{"compound": "SrCa4S5", "space_group": "C2/m", "system": "(100) surface, 11.6 Å film", "method": "mTASK", "electron affinity (EA) [eV]": 0.81}
{"compound": "LaSe2 (100) surface", "space_group": "Immm, #71", "system": "4.3-Å-thick slab", "method": "DFT-LDA", "electron affinity (EA) [eV]": 3.66}
{"compound": "InAl4N2P3 (11-20) surface", "space_group": "R3m, #160", "system": "7.3-Å-thick slab", "method": "DFT-LDA", "electron affinity (EA) [eV]": 4.49}
{"compound": "Ac2SiBr2", "system": "2D sheet", "method": "r²SCAN", "electron affinity (EA) [eV]": 3.99}